We ran r2SCAN-D4/SMD//B3LYP-D4 on the aqueous cleavage of the Si-F bond of Si(SiH3)3-F (a cluster model of silicon after a halogen's etch) by HO2⁻ (keeping its O-O bond) (3 added explicit waters, c(etchant) = 1 mol/L, along the associative path) (remark: this method missed its lab check) and found that its Gibbs energy of the reactant complex relative to the separated reactants (25 °C) is 17.2 kJ/mol, its Gibbs energy of the first transition state relative to the separated reactants (Si-O forms, 25 °C) is 34.4 kJ/mol, its Gibbs energy of the intermediate relative to the separated reactants (adduct, 25 °C) is -27.4 kJ/mol, its Gibbs energy of the second transition state relative to the separated reactants (Si-F breaks, 25 °C) is 0.2 kJ/mol and its Gibbs energy of the product complex relative to the separated reactants (25 °C) is -18.5 kJ/mol. We ran rev-vdW-DF2 on formation of cyclo[CH2CH2CH2CH2CHCH]* and H* from cyclo[CH2CH2CH2CH2CH2CH]* on the Cu(111) facet (remark: this method missed its lab check) and found that its activation barrier from the adsorbed reactant is 0.82 eV. We ran rev-vdW-DF2 on Al(C2H5)2 adsorbed on Al/Sc-terminated Al3Sc(111) and found that its net Bader charge on the adsorbate is -0.03 e, its work function change on adsorption (one adsorbate per 1.16 nm²) is -0.22 eV and its highest harmonic wavenumber of the adsorbate is 2980 cm-1. We ran HSE on Al on Si's site next to interstitial Co in diamond cubic Si (Fd-3m) (charge 0, spin 1, about C3v symmetry, nucleus: Si with 4 Si at 2.36 to 2.39 Å and 1 Co at 2.77 Å, 2.77 Å from the atom with the most spin, mean of 3 alike) (remark: the isotropic part lacks core polarization) and found that its isotropic ²⁹Si hyperfine coupling a is -9.86 MHz and its axial ²⁹Si hyperfine coupling b (A∥ = a + 2b) is -0.68 MHz. We ran rev-vdW-DF2//r2SCAN+rVV10 on tricarbonyl(trimethylenemethane)ruthenium adsorbed on a full inhibitor layer of aniline (bound by aniline + OH* → C6H6N* + H2O; 4.2 per nm²), less one molecule per cell, on a-HfO2 with an OH site density of 6.7 sites/nm² (cell footprint 1.19 nm²) (remark: not checked against measurements; one patch of a glass that a learned potential made) and found that its molecular adsorption energy (negative if bound) is -0.31 eV. When thermal atomic layer deposition of RuSi from sequential pulses of Ru3(CO)12 and then Si3H8 on the Ru/Si-terminated (110) surface of CsCl-type RuSi (doses: 10 Pa for 2 s then 100 Pa for 10 s, with 5 s purges) is calculated with a mean-field microkinetic model on optB88-vdW//rev-vdW-DF2 (worse than guessing on published processes) (remark: this model missed its lab check; growth from the precursor alone may be false; the model has no sink for the precursor's carbon, so any that stays limits growth; unlimited, CVD-like growth from an endless supply of gas, off the film's composition), the net Ru growth per cycle (300 °C) is 74000 atoms/nm² and the net Si growth per cycle (300 °C) is 110000 atoms/nm². We ran r2SCAN+rVV10 on polar orthorhombic ZrO2 with Ti substituting for 18.8% of the cations (zero external stress, single Zr26Ti6O64 SQS cell, concerted ferroelectric switching by O migration across the cation layers via Pbcm) and found that its mean travel of the anions relative to the cations is 0.746 Å and its effective charge of an anion over its travel is -2.02 e. When polar orthorhombic (Pca2_1) ZrO2, Ce on 12.5% of cation sites, dopants filling adjacent cation planes in turn, planes normal to the polar phase's c axis (zero stress, Zr28Ce4O64 supercell, homogeneous polarization switching via the tetragonal phase) is calculated with HSE06 on r2SCAN+rVV10 geometries, the calculated band gap (at the transition state) is 3.92 eV. When the first intermediate in the aqueous cleavage of the W-O bond of WO2(OH)-OWO2OH (a cluster model of WO3) by Cl⁻ (3 further explicit waters, etchant at 1 mol/L, a path on which the metal first binds the new group; at this point: with the bond whole and a new group other than water on the metal) is calculated with ωB97M-V/SMD//B3LYP-D4, the W-O Wiberg bond order (bond to the leaving group) is 0.73, the intrinsic atomic orbital charge on the central W is 1.95 e, the intrinsic atomic orbital charge on the leaving O is -0.83 e and the W-Cl Wiberg bond order (new bond) is 0.62. When wurtzite-structure ZnO with 50% of its cation sites occupied by Be (fully relaxed, single Zn24Be24O48 SQS) is calculated with r2SCAN+rVV10, the mean Born effective charge of Zn (perpendicular to c) is 1.98 e, the mean Born effective charge of Zn (along c) is 2.08 e, the mean Born effective charge of Be (perpendicular to c) is 1.92 e, the mean Born effective charge of Be (along c) is 1.94 e, the mean Born effective charge of O (perpendicular to c) is -1.95 e and the mean Born effective charge of O (along c) is -2.01 e. When As on Si's site next to interstitial O in 4H-SiC (P63mc) (4H polytype, charge -1, on the Si site with 4 C at 1.88 to 1.89 Å, atom: As with 4 C at 1.94 Å, part of the defect) is calculated with r2SCAN ΔSCF (remark: such values missed their lab check), the core-level As 3d binding-energy shift (relative to As on Si's site at charge +1) is -0.82 eV, the initial-state part of the As 3d shift (relative to As on Si's site at charge +1) is -0.79 eV and the final-state (screening) part of the As 3d shift (relative to As on Si's site at charge +1) is -0.03 eV. We ran RPBE + defect scattering theory on Y on W's site in W (Im-3m) (remark: spin-orbit coupling would change it) and found that its residual resistivity in the dilute limit is 4.16 μΩ cm per at.%. We ran a collision-limit estimate on ωB97M-V//PBE0-D3(BJ) on the gas-phase reaction Zr(NMe2)3(hfac) → Zr(NMe2)3 + hfac (hfac: hexafluoroacetylacetonato) (remark: not checked against measurements) and found that its log10 of an upper bound on the high-pressure rate constant in s⁻¹ (200 °C) is -38.2, its log10 of an upper bound on the high-pressure rate constant in s⁻¹ (300 °C) is -27.8 and its log10 of an upper bound on the high-pressure rate constant in s⁻¹ (400 °C) is -20.5. We ran PBE0-D3(BJ)//ωB97X-D3(BJ) on the gas-phase dissociative ionization e⁻ + Ir(CO) → Ir⁺ + CO + 2 e⁻ (remark: not checked against measurements; a ground state's spin is unsure) and found that its thermochemical threshold energy at 0 K is 11.68 eV. When gaseous PbCl4 (name: lead tetrachloride) is calculated with ωB97M-V without VV10//ωB97X-D3(BJ) (remark: not checked against measurements), the mean static electronic polarizability is 15.5 Å³. We ran transition-state theory on PBEsol on a single ruthenium adatom on Mo(110) whose surface layer is a quarter Cr (remark: not checked against measurements; the added element's arrangement is assumed) and found that its rate per path of hopping in the easiest direction (25 °C) is 2.6e-07 s⁻¹, its rate per path of hopping in the easiest direction (100 °C) is 0.0016 s⁻¹, its rate per path of hopping in the easiest direction (250 °C) is 35 s⁻¹ and its rate per path of hopping in the easiest direction (400 °C) is 8800 s⁻¹.